Calculated properties

| crystal | space group | case | functional | remark | result |
|---|---|---|---|---|---|
| Sn7Ba4K2Sb2O24 | P-1, triclinic | - | r²SCAN | - | formation energy per atom -2.09 eV/atom |
| In8AuCa2 | P4/mmm, tetragonal | - | r²SCAN | - | density 7.17 g/cc; ΔE vs. competing phases 35 meV per atom; cohesion energy 2.81 eV/atom; DOS at EF 0.40 per eV per atom |
| Al4Zr8C11 | R-3m, rhombohedral | - | r²SCAN | - | formation energy per atom -0.77 eV/atom |
| stibnite-type BiSbSe3 | - | - | r2SCAN+rVV10 | - | density 6.72 g/cc; ΔE vs. competing phases 5 meV per atom; cohesion energy 3.03 eV/atom |
| RuTi2O6 | P42/mnm, tetragonal | - | r²SCAN | - | density 5.13 g/cc; ΔE vs. competing phases 58 meV per atom; cohesion energy 6.19 eV/atom |
| AlInZnGeSb4(110) surface | I-4, tetragonal | - | r²SCAN | - | specific surface energy 0.55 J m-2 |
| Pt2Os6CaSrSb24 | R-3, rhombohedral | - | r²SCAN | - | density 9.20 g/cc; ΔE vs. competing phases 0 meV per atom; cohesion energy 4.00 eV/atom |
| MgCa2Te3(201) surface | P2/m, monoclinic | - | r2SCAN+rVV10 | - | specific surface energy 0.40 J m-2 |
| W3Ni2Cs2O12 | P213, cubic | temperature: 300 | Boltzmann equation in PET-OMat, on a structure that the potential relaxed and DFT didn't | - | mean relative phonon linewidth at 300 K (BTE, machine-learning potential) 6.21 %; off-diagonal share of the lattice thermal conductivity at 300 K in an MLIP-based BTE calculation 63.01 %; τ_4ph⁻¹/τ_tot⁻¹ for heat-carrying phonons at T = 300 K (machine-learned potential, Boltzmann equation) 17.9 %; MFP below which phonons contribute 50% of κ_lat at 300 K (ML potential, BTE) 14.5 nm |
| PbSb | P63/mmc, hexagonal | - | r²SCAN | - | bulk modulus B0 47 GPa |
| Sn2ZrO6 | Pbcn, orthorhombic | - | r²SCAN | - | V/N 12.1 Å³/atom |
| Ni4ZnO5 | I4/m, tetragonal | - | r2SCAN+U | - | strongest IR peak wavenumber 367 1/cm; IR intensity of the strongest mode 3398 km/mol per formula unit; total IR intensity per unit volume 61.48 km/mol per Å³; strongest IR peak intensity normalized to the sum of all IR intensities 60 %; maximum zone-center phonon frequency without the nonanalytic correction 485 1/cm |
| Ba4Bi2ScTaO12 | P2/m | - | HSE06 | - | calculated band gap 1.12 eV |
| Ni4LaCsP4 | P4/nmm, tetragonal | - | r²SCAN | - | calculated band gap 0.00 eV |
| N2H8K10LiZn6RhF28 | P1, triclinic | - | r2SCAN+rVV10 | - | V/N 12.3 Å³/atom |
| Co3Fe2 | I4/mmm, tetragonal | - | r²SCAN | - | density 8.48 g/cc; ΔE vs. competing phases 0 meV per atom; cohesion energy 4.88 eV/atom; DOS at EF 0.42 per eV per atom |
| MgSr2H4F2 | C2/m, monoclinic | - | r²SCAN | - | magnetic moment 0.00 μB/atom |
| ScBiTeO6 | P212121, orthorhombic | - | PBEsol | - | modulus of elasticity in shear 47 GPa; E-modulus 125 GPa |
| fergusonite NbLaO4 | - | - | r2SCAN with independent particles and HSE06's gap, where absorption reaches 1 per μm | by direct transitions alone, 0.09 eV above the indirect gap | photon energy at which the absorption coefficient reaches 1 μm⁻¹ 5.46 eV |
| MnGe5Te6Se | R3m, rhombohedral | - | r²SCAN | the magnetic order is undecided | max. atomic moment 4.10 Bohr magnetons; saturation magnetic polarisation Js 0.00 T; absolute DOS spin polarization at EF 0.00 %; energetic preference for ferromagnetism over the lowest-lying alternative ordering -2 meV per magnetic atom |
| SnAgCu2P7 | P21/m, monoclinic | temperature: 600, bands: hse06, carriers: electrons, doping: 19 | perturbation theory (r2SCAN) | - | clamped-ion permittivity ε∞ used for AMSET transport calculations 16.7 |
| Pt2IrRa6 | C2/m, monoclinic | - | r²SCAN | - | magnetic moment 0.00 μB/atom |
| CaCoTi2O6 | P42/nmc | - | HSE06 | the magnetic order is undecided | magnetic moment 0.00 μB/atom |
| Tl2Ge2O5 | Pbcn, orthorhombic | start: r²SCAN, carriers: holes | G0W0@r2SCAN, with spin-orbit coupling where it matters, averaged at 300 K, over all directions | - | ⟨mh*⟩ (G₀W₀) 1.76 m_e |